Simulation summary

Formula; Case; Functional; Remark; Bader net charge q_B of Na at the initial site of the migration path [e]; M_tot at the migration IS [Bohr magnetons]; Minimum Na–neighbour separation at the beginning of the migration path [Å]; Deformation energy of the glass, initial site of the hop [eV]
Na atom inserted into amorphous HfAl2O5; charge state +1, averaged over cells; r²SCAN; a learned potential made the glass; 0.88; 0.0; 2.25; -0.29